First-principles data

We ran G0W0 from r2SCAN, before the exciton on orthorhombic Be₂AlPN₄ (Pmn2₁, No. 31) and found that its computed band gap by G0W0, before the exciton is 7.36 eV. We ran G0W0 from r2SCAN, before the exciton on rhombohedral Mg₂AlNbO₆ (R3, No. 146) and found that its computed band gap by G0W0, before the exciton is 6.36 eV.